Calculated properties

Au4Ga4Ni3PdPt4 (I4mm) / HSE12s / density of states N(E) averaged over approximately EF ± 0.4 eV: 0.242 states/eV per atom / PtPdAuGa–PtNiAuGa mixing energy (P4mm endmembers as reference): 11.85 meV per atom
Ti4CuAl5 (P3m1), Zn substituting for Al (site 4 of 5), 1 in 20 / BEEF-vdW / density of states N(E) averaged over approximately EF ± 0.4 eV: 0.809 states/eV per atom
Ba2CaFe2O9Ru (P-3m1) / r2SCAN meta-GGA / density of states N(E) averaged over approximately EF ± 0.4 eV: 0.174 states/eV per atom / spin polarisation near the Fermi level: 17.64 % / maximum local spin moment: 3.604 μ_B
indium copper manganese sulfide In2CuMnS4 (I-42m) / vdW-DF-cx / density of states N(E) averaged over approximately EF ± 0.4 eV: 0.331 states/eV per atom / spin polarisation near the Fermi level: -66.98 % / maximum local spin moment: 3.830 μ_B
L12-ordered AgCu3, neutral antisite Ag on the Cu sublattice (Ag(Cu)), periodic cell with 32 atoms / WC / density of states N(E) averaged over approximately EF ± 0.4 eV: 0.299 states/eV per atom
Mg5Zn intermetallic (R32) / DFT (PBEsol) (remark: doubtful) / density of states N(E) averaged over approximately EF ± 0.4 eV: 0.336 states/eV per atom
MgCu2SnTe4 (P-42m), neutral Te-on-Sn antisite, 32-atom cell / HSE06 hybrid DFT / density of states N(E) averaged over approximately EF ± 0.4 eV: 0.067 states/eV per atom
barium molybdenum telluride BaMo6Te8 (R-3), neutral Mo monovacancy (V(Mo)), periodic cell with 30 atoms / HSE06 hybrid DFT (remark: doubtful: the average over energy may be far from the value at the Fermi level itself, and can even change the other way) / density of states N(E) averaged over approximately EF ± 0.4 eV: 0.272 states/eV per atom
platinum nickel antimonide PtNiSb4 (P2/m) / HSE06 hybrid DFT / density of states N(E) averaged over approximately EF ± 0.4 eV: 0.278 states/eV per atom
yttrium tin selenide Y5SnSe4 (I4/m), substitutional I impurity at the Se site (I(Se)), site fraction 1/12 / r2SCAN+SOC / density of states N(E) averaged over approximately EF ± 0.4 eV: 0.422 states/eV per atom
Pd6CuIn intermetallic (P4/mmm), substitutional Zn impurity at the Pd site (Zn(Pd)) (next to 2 Cu, 2 In and 8 Pd), site fraction 1/24 / DFT (PBEsol) / density of states N(E) averaged over approximately EF ± 0.4 eV: 0.794 states/eV per atom
La2Ni3IrSn4 intermetallic (P-4m2), neutral Sn monovacancy (V(Sn)) (site 1 of 3), periodic cell with 30 atoms / BEEF-vdW / density of states N(E) averaged over approximately EF ± 0.4 eV: 0.761 states/eV per atom
Ge3I5La6 (P-1), neutral La monovacancy (V(La)) (next to 4 Ge and 2 I), periodic cell with 28 atoms / DFT (PBEsol) / density of states N(E) averaged over approximately EF ± 0.4 eV: 0.437 states/eV per atom
Mg3Y3LuCo2 intermetallic (Pm) / HSE06 hybrid DFT / density of states N(E) averaged over approximately EF ± 0.4 eV: 0.564 states/eV per atom / Mg3Y4Co2–Mg3Lu4Co2 mixing energy (P2/m endmembers as reference): -0.164 meV per atom
ScTaAl4 intermetallic (F-43m), substitutional La impurity at the Sc site (La(Sc)), site fraction 1/4 / r2SCAN meta-GGA / density of states N(E) averaged over approximately EF ± 0.4 eV: 0.311 states/eV per atom
V2Ir9Zn intermetallic (P4/mmm), substitutional Ti impurity at the vanadium site (Ti(V)), site fraction 1/8 / HSE06 hybrid DFT / density of states N(E) averaged over approximately EF ± 0.4 eV: 0.544 states/eV per atom
magnesium nickel phosphide MgNi5P2 (Immm) / r2SCAN meta-GGA / density of states N(E) averaged over approximately EF ± 0.4 eV: 0.540 states/eV per atom
NiAu2Sb6 (P-31m), neutral Au vacancy, 27-atom cell / MS-B86bl / density of states N(E) averaged over approximately EF ± 0.4 eV: 0.454 states/eV per atom
LaIrAl (Pnma), neutral Ir vacancy, 24-atom cell / DFT (PBEsol) / density of states N(E) averaged over approximately EF ± 0.4 eV: 0.605 states/eV per atom
Ru7CoAl8 intermetallic (Cmmm), neutral Al monovacancy (V(Al)) (next to 8 Ru), periodic cell with 32 atoms / DFT (PBEsol) / density of states N(E) averaged over approximately EF ± 0.4 eV: 0.861 states/eV per atom
Ni2Au2In (C2/c), Ag substituting for Au (next to 2 Au, 2 In and 6 Ni), 1 in 12 / DFT (PBEsol) / density of states N(E) averaged over approximately EF ± 0.4 eV: 0.665 states/eV per atom
Ba3Au4Al4 intermetallic (I-42m), neutral Au self-interstitial (Au(i)), periodic cell with 33 atoms / r2SCAN meta-GGA / density of states N(E) averaged over approximately EF ± 0.4 eV: 0.508 states/eV per atom
scandium bismuth telluride Sc2BiTe (R3m), neutral Te monovacancy (V(Te)), periodic cell with 28 atoms / HSE06 hybrid DFT / density of states N(E) averaged over approximately EF ± 0.4 eV: 0.539 states/eV per atom
LaI2 (Cm) / HISS / density of states N(E) averaged over approximately EF ± 0.4 eV: 0.776 states/eV per atom
Ba3Sr2Pd intermetallic (Immm), substitutional In impurity at the Pd site (In(Pd)), dopant: In, 16.7% / DFT (PBEsol) / density of states N(E) averaged over approximately EF ± 0.4 eV: 1.161 states/eV per atom
ScIr2In intermetallic (P4/mmm), neutral Ir monovacancy (V(Ir)), periodic cell with 32 atoms / r2SCAN+SOC / density of states N(E) averaged over approximately EF ± 0.4 eV: 0.288 states/eV per atom
La6Zn17GaIn6 intermetallic (C2) / HSE12 / density of states N(E) averaged over approximately EF ± 0.4 eV: 0.317 states/eV per atom
barium ruthenium germanide BaRu2Ge2 (Fddd), neutral antisite Ru on the Ge sublattice (Ru(Ge)), periodic cell with 30 atoms / r2SCAN meta-GGA / density of states N(E) averaged over approximately EF ± 0.4 eV: 0.435 states/eV per atom
Ge3Se4TeY8 (R-3m), substitutional I impurity at the Se site (I(Se)) (site 1 of 2), site fraction 1/8 / r2SCAN meta-GGA / density of states N(E) averaged over approximately EF ± 0.4 eV: 0.279 states/eV per atom
B2 WMo (Pm-3m), Ta substituting for W, 1 in 16 / HSE06 hybrid DFT / density of states N(E) averaged over approximately EF ± 0.4 eV: 0.363 states/eV per atom
manganese aluminum (Pm-3m), substitutional Ta impurity at the Al site (Ta(Al)), site fraction 1/16 / HSE06 hybrid DFT / density of states N(E) averaged over approximately EF ± 0.4 eV: 0.295 states/eV per atom / spin polarisation near the Fermi level: -43.37 % / maximum local spin moment: 3.952 μ_B
TaNi14Ga intermetallic (P4/mmm) / DFT (PBEsol) / density of states N(E) averaged over approximately EF ± 0.4 eV: 1.348 states/eV per atom / spin polarisation near the Fermi level: -36.42 % / maximum local spin moment: 0.661 μ_B